We ran HSE06 on F on O's site next to interstitial H in HfSiO4 (space group I41/amd) (charge -1, spin 1/2, about C1 symmetry, nucleus: O with 1 Si at 1.61 Å and 2 Hf at 2.20 Å, 2.2 Å from the atom with the most spin) (remark: this charge is never the stable one; the sign means little, as η is near 1) and found that its quadrupole coupling eQVzz/h of ¹⁷O is 2.78 MHz and its field-gradient asymmetry η is 0.95.